DFT results

clean W(110) surface, surface W atom (bonded to 10 W, and to 3 C of the adsorbate; 0.1 Å above the adsorbate-free surface's top heavy atom) beside reacted hexafluorobutadiene (split into 3 × F (on W) and C4F3 (on W)), adsorbate coverage of 0.88 per nm²
functional: PBEsol ΔSCF on r2SCAN+rVV10 geometries
remark: its lab check passed, but had no case like this; other products may be lower
core-level W 4f7/2 binding energy (from the Fermi level, calibrated to one measured line): 31.40 eV
core-level W 4f7/2 binding-energy shift (relative to the substrate's own line): 0.01 eV